Computed values

BP (F-43m) with 6.25% of the P atoms replaced by Te (2.7×10²¹ cm⁻³), periodic array of neutral dopants, at the undoped r2SCAN lattice, no spin-orbit coupling by DFT-r2SCAN (remark: not checked against measurements) => EF relative to the CB edge 0.471 eV